[PBEsol on HSE06 geometries] hexagonal La2O3, aluminum–hydrogen defect pair (Al_La–H_i), charge 0, spin 1/2, about C1 symmetry, nucleus: La with 7 O at 2.33 to 2.75 Å, 3.86 Å from the atom with the most spin (remark: this charge is never the stable one; the cell is far too small for this state): net spin on the atom (in its Voronoi cell) = 0.008 electrons